LiAgSb2O4 in Pm by SOGGA -> formation energy -1.21 eV atom⁻¹
Mo₃Ti₅ in #25 by HSE06 -> formation energy -0.01 eV atom⁻¹